Computed values

HSE06 run on an O vacancy near the interface of orthorhombic Hf0.5Zr0.5O2(100) on amorphous SiO2, 5.7 Å into the amorphous SiO2 from interface 1, at a site bonded to 2 Si (remark: one site in one model; includes a wider rearrangement of the stack; not converged with the cell's size; this method missed its lab check) finished: transition level above valence band of orthorhombic Hf0.5Zr0.5O2 (+2/0) = 3.19 eV, transition level below conduction band of orthorhombic Hf0.5Zr0.5O2 (+2/0) = 2.38 eV, transition level above valence band of amorphous SiO2 (+2/0) = 3.62 eV, transition level below conduction band of amorphous SiO2 (+2/0) = 3.85 eV